Computed values

LiReO₂F₄ [C222₁] was studied in r2SCAN meta-GGA, where its D_calc equals 4.16 g/cm3, its energy relative to competing phases equals 35 meV/atom and its atomization energy per atom equals 4.69 eV atom⁻¹. Within r2SCAN meta-GGA, Sr₂AlSbO₆ [P4/mmm] is found to have a D_calc of 5.89 g/cm3, an energy relative to competing phases of 51 meV/atom and an atomization energy per atom of 5.41 eV atom⁻¹. cesium palladium fluoride (Cs₂PdF₆) [Fm3̄m] was studied in r2SCAN meta-GGA, where its D_calc equals 4.42 g/cm3 and its atomization energy per atom equals 3.55 eV atom⁻¹. platinum iodide (PtI₄) [P3₁21] was studied in r2SCAN+rVV10, where its D_calc equals 6.43 g/cm3 and its atomization energy per atom equals 2.51 eV atom⁻¹. Experiment gives PtI4 (I41/a) a density of 6.064 g/cm³. Experiment gives PtI4 (phase not stated) a cohesive energy of 2.22 eV per atom (heats of formation). Within DFT (PBE), MgBeC [F-43m] is found to have a D_calc of 2.50 g/cm3 and an atomization energy per atom of 4.10 eV atom⁻¹. Within r2SCAN+rVV10, Pb₄S₃Br₂ [Cmcm] is found to have a D_calc of 6.92 g/cm3, an energy relative to competing phases of 36 meV/atom and an atomization energy per atom of 3.50 eV atom⁻¹. Ba₂InSbSe₅ [Cmc2₁] was studied in r2SCAN+rVV10, where its D_calc equals 5.59 g/cm3, its energy relative to competing phases equals -11 meV/atom and its atomization energy per atom equals 4.00 eV atom⁻¹. Measurements on Ba2InSbSe5 (orthorhombic) find a density of 5.65 g/cm³ (153 K, calculated from X-ray cell). Within DFT (PBE), zirconium gallium nitride (Zr₂GaN) [P6₃/mmc] is found to have a D_calc of 6.79 g/cm3, an energy relative to competing phases of 20 meV/atom, an atomization energy per atom of 6.24 eV atom⁻¹ and a N(EF) of 0.32 per eV per atom.